DFT results

Q: What does r2SCAN+U give for MnHfO3 in R-3, rhombohedral?
A: The enthalpy of formation is -3.10 eV per atom.

Q: What does r2SCAN+rVV10 give for CdZnSn2Sb4 in I-4, tetragonal?
A: The enthalpy of formation is -0.06 eV per atom.